DFT results

Crystal; Space group; Method; Result
Rb3KAg2Sb2; Pm; r2SCAN+rVV10; "Ag–Sb nearest-neighbor distance 2.69 angstrom; K–Sb nearest-neighbor distance 3.63 angstrom; Rb–Sb nearest-neighbor distance 3.64 angstrom; Rb–K nearest-neighbor distance 3.66 angstrom; first-neighbor distance r(Rb–Rb) 3.69 angstrom"
AmI6NaRb2; R-3m, #166; r2SCAN+rVV10; "Na–I nearest-neighbor distance 3.04 angstrom; Am–I nearest-neighbor distance 3.05 angstrom; Rb–I nearest-neighbor distance 4.15 angstrom"
H2NpO6Y; P-1, #2; DFT-r2SCAN; "O–H nearest-neighbor distance 0.97 angstrom; Np–O nearest-neighbor distance 1.90 angstrom; Y–O nearest-neighbor distance 2.24 angstrom"
Au8Sc; I4/mmm, #139; DFT-r2SCAN; "first-neighbor distance r(Au–Au) 2.87 angstrom; Sc–Au nearest-neighbor distance 2.89 angstrom"
In2LaY2; P-1, #2; DFT-r2SCAN; "first-neighbor distance r(In–In) 3.12 angstrom; Y–In nearest-neighbor distance 3.17 angstrom; La–In nearest-neighbor distance 3.27 angstrom"
Bi2SbSc6Se3; C2/m, #12; DFT-r2SCAN; "Sc–Se nearest-neighbor distance 2.75 angstrom; Sc–Sb nearest-neighbor distance 2.90 angstrom; Sc–Bi nearest-neighbor distance 2.95 angstrom"
B14Ho4Ni; P4/mnc, #128; DFT-r2SCAN; "first-neighbor distance r(B–B) 1.66 angstrom; Ni–B nearest-neighbor distance 2.15 angstrom; Ho–B nearest-neighbor distance 2.65 angstrom"
Ce3InPb2Pt2Rh; Amm2, #38; DFT-r2SCAN; "Rh–In nearest-neighbor distance 2.78 angstrom; Rh–Pb nearest-neighbor distance 2.82 angstrom; Pt–In nearest-neighbor distance 2.90 angstrom; Ce–Pt nearest-neighbor distance 3.04 angstrom"